Simulation summary

| Compound | Case | Method | off-centre shift of zirconium relative to the lattice site [Å] |
|---|---|---|---|
| wurtzite AlN | Zr replacing Al, q = -1, 2 unpaired spins | r²SCAN | 0.36 |